DFT results

| compound | space group | case | method | density of states within about 0.2 eV of the Fermi energy [states/eV per atom] |
|---|---|---|---|---|
| Zr2RuZn(110) | #123 | 9.2 Å film | TASK | 0.496 |
| SrMg2Zn2In2 | R-3m | - | HSE06 hybrid DFT | 0.244 |